DFT results

When the (110) surface of FeCo2Pt5Ni2 (space group P4/mmm) (3.8 Å film) is calculated with PBEsol, the density of electronic states g(E) within roughly 0.2 eV on either side of the Fermi level is 1.390 states/eV per atom, the spin polarisation in the vicinity of the Fermi level is -54.14 % and the max. atomic spin moment m_s is 3.129 μB. We ran WC on Ag2KRbTe2 (space group P-3m1, trigonal) and found that its calculated direct gap E_g,dir is 0.469 eV. When In8Y3Ca (space group R3m, rhombohedral) is calculated with PBEsol, the mean atomic volume is 24.7 Å3/atom. We ran PBEsol on the point defect Cd_Ag in In2AgSc3 (space group P-3m1, trigonal) (on 1 of 6 sublattice sites) and found that its energy of substitution is -0.07 eV. When a neutral Zr interstitial in Zr5In3 (space group P63/mcm) (32-atom cell, Zr-rich) is calculated with PBEsol, the ΔE_f is 0.93 eV. When a BiCsSTe(11-20) slab (space group R3m, rhombohedral) (film thickness 10.9 Å) is calculated with HSE06, the calculated direct gap E_g,dir is 1.977 eV. We ran r2SCAN on the point defect Ca_V in CsCl-type RuV (on 1 of 16 sublattice sites) and found that its cell length a is 3.008 Å, its average distance from the impurity site to the 8 nearest atoms is 2.738 Å and its change in average atomic volume is 2.197 %. We ran r2SCAN on the point defect Vac_P^0 (next to 3 Mo and 3 Ta) in MoWTa2P4 (space group P-6m2, hexagonal) (calculated in a cell of 32 atoms) and found that its mean outward relaxation of the nearest neighbours around the defect is 0.002 Å and its largest atomic shift in the host crystal is 0.078 Å. When the (0 1 0) facet of imiterite (HgAg2S2) (film thickness 11.8 Å) is calculated with PET-MAD-S 1.6 (machine-learned potential), the surface energy σ is 0.47 J/m^2. We ran PBEsol on Zn substituting for Ag in AgCuGa4 (space group P4/mmm) (1 in 4) and found that its energy of substitution is 0.06 eV. When Sc2C (space group P-3m1, trigonal) is calculated with HSE06, the density of electronic states g(E) within roughly 0.4 eV on either side of the Fermi level is 0.550 states/eV per atom. We ran r2SCAN on the point defect Bi_Te (site 7 of 8) in Hg10SSeTe8 (space group P1, triclinic) (on 1 of 16 sublattice sites) (remark: doubtful: the moment doesn't fit the electron count, so bands are partly filled on this k-mesh) and found that its total magnetic moment per cell is 0.556 μB and its max. atomic spin moment m_s is 0.123 μB. When a Zn2MgF6(10-10) slab (space group P-31m, trigonal) (film thickness 8.8 Å) is calculated with r2SCAN+D4, the surface energy σ is 0.94 J/m^2. We ran r2SCAN+D3(BJ) on the point defect Ga_Be in BeSrF4 (space group P21/c, monoclinic) (on 1 of 8 sublattice sites) and found that its total magnetic moment per cell is 1 μB and its max. atomic spin moment m_s is 0.164 μB. We ran r2SCAN+D4 on Br substituting for Cl in ZnN4H8Cl2 (space group C2/m) (1 in 6) and found that its energy of substitution is 0.33 eV. We ran PBEsol on WAu5ZnPd (space group Fmm2) (remark: doubtful: the cell and its end members may not have kept one structure) and found that its energy of mixing ΔE_mix (reference states: WAu5Pd2 and WAu5Zn2, both in space group Fmmm) is -22.68 meV atom⁻¹. We ran r2SCAN on an AlInS2(1 0 0) slab (space group I4/mcm, tetragonal) (film thickness 3.9 Å) and found that its calculated direct gap E_g,dir is 0.722 eV. We ran r2SCAN on the point defect Vac_O^0 (2-fold site) in AgRuO3 (space group Pmmm, orthorhombic) (calculated in a cell of 30 atoms) and found that its mean outward relaxation of the nearest neighbours around the defect is 0.113 Å and its largest atomic shift in the host crystal is 0.113 Å. We ran r2SCANh+SOC on the point defect Vac_S^0 (site 4 of 8) in Pt2Sn3S8Se2 (space group P3m1, trigonal) (calculated in a cell of 60 atoms) and found that its calculated largest gap near E_F is 0.744 eV and its calculated HOMO-LUMO energy gap ΔE_HL is 0.744 eV. We ran HSE06 on the point defect In_Au in Bi3Au2 (space group P63/mmc, hexagonal) (on 1 of 12 sublattice sites) and found that its density of electronic states g(E) within roughly 0.4 eV on either side of the Fermi level is 0.328 states/eV per atom. We ran r2SCAN on the point defect Cd_Mn in Ni3Mn (space group P63/mmc, hexagonal) (on 1 of 6 sublattice sites) and found that its density of electronic states g(E) within roughly 0.4 eV on either side of the Fermi level is 0.707 states/eV per atom, its spin polarisation in the vicinity of the Fermi level is -49.31 %, its total magnetic moment per cell is 29.98 μB and its max. atomic spin moment m_s is 3.703 μB. We ran rMS-RPBEl on the point defect Fe_Al (next to 2 As and 2 P) in Al2In6P5As3 (space group P1, triclinic) (on 1 of 4 sublattice sites) and found that its calculated largest gap near E_F is 0.237 eV and its calculated HOMO-LUMO energy gap ΔE_HL is 0.237 eV. We ran r2SCAN+D3(BJ) on the (100) surface of ZnSb2 (space group P43212) (8.9 Å film) and found that its calculated direct gap E_g,dir is 1.115 eV. When RuFe5Ti3Ge3 (space group Imm2, orthorhombic) is calculated with r2SCAN, the reciprocal of the direction-averaged inverse hole effective mass is 0.337 m0, the modulus of rigidity (Hill average) is 141.9 GPa, the Young's modulus (Voigt–Reuss–Hill average) is 354.1 GPa, the ν_H is 0.247, the v_L (polycrystal) is 7.079 km s⁻¹ and the polycrystalline transverse sound velocity is 4.102 km s⁻¹. When the point defect Nb_Fe in L12 FeNi3 (on 1 of 8 sublattice sites) is calculated with OFR2, the density of electronic states g(E) within roughly 0.4 eV on either side of the Fermi level is 0.774 states/eV per atom, the spin polarisation in the vicinity of the Fermi level is -52.61 %, the total magnetic moment per cell is 34.59 μB and the max. atomic spin moment m_s is 3.042 μB. When a pyrite NaO2(0 0 1) slab (film thickness 10.9 Å) is calculated with r2SCAN, the average nearest-neighbor distance is 1.663 Å, the geometric slab thickness excluding atomic radii is 6.997 Å and the shortest interatomic distance is 1.348 Å. We ran rev-vdW-DF2 on Ga4NiRh3Ca2 (space group P-4m2, tetragonal) and found that its density of electronic states g(E) within roughly 0.4 eV on either side of the Fermi level is 0.408 states/eV per atom. When a γ-MnO2(0 0 1) slab (space group C2/m, monoclinic) (film thickness 10.5 Å) is calculated with HSE06 (remark: not the ground state), the EA is 6.84 eV. Experimentally, MnO2 (β, P42/mnm) has an electron affinity of 5.29 eV (pyrolytic, n-type, high vacuum after heat treatment). We ran LDA on a HgCdO2(11-20) slab (space group R-3m, rhombohedral) (film thickness 5.2 Å) and found that its calculated direct gap E_g,dir is 1.009 eV. We ran r2SCAN on the point defect Co_Fe in FeCuI4 (space group C2, monoclinic) (on 1 of 6 sublattice sites) and found that its cell length a is 8.810 Å, its b-axis length is 11.47 Å, its c-axis lattice parameter is 6.211 Å, its average distance from the impurity site to the 4 nearest atoms is 2.547 Å and its change in average atomic volume is -0.445 %. When the point defect Se_Ni in spinel Ni2GeO4 (on 1 of 8 sublattice sites) is calculated with r2SCAN+rVV10, the total magnetic moment per cell is 14 μB and the max. atomic spin moment m_s is 1.687 μB. When a neutral Ge vacancy in Si4C3Ge (space group Amm2) (32-atom cell) is calculated with PBEsol, the density of electronic states g(E) within roughly 0.4 eV on either side of the Fermi level is 0.125 states/eV per atom.